{"compound": "AuCu I(110) slab", "system": "8.0 Å slab", "method": "PBE", "electron work function [eV]": 4.85}
{"compound": "MgGeN2", "space_group": "P3m1", "system": "(11-20) surface, 8.1 Å film", "method": "PBE", "γ_surf [J/m2]": 1.06}
{"compound": "B2 CoFe(110) slab", "space_group": "Pm-3m, cubic", "system": "5.9 Å slab", "method": "PBE", "net spin moment [Bohr magnetons per atom]": 2.26}
{"compound": "TiTaO4", "space_group": "I41md, tetragonal", "method": "PBEsol", "net spin moment [Bohr magnetons per atom]": 0.13}